DFT results

- Ta(NMe2)5 adsorbed on bare cubic TaN(100), distorted, non-dissociative adsorption, θ = 0.65 nm⁻²: rev-vdW-DF2 (remark: partly dissociated, with a bond stretched by over 18%; the thin slab distorts; the surface is metastable, as it has a lower form) shortest adsorbate–surface Ta–N distance 2.11 Å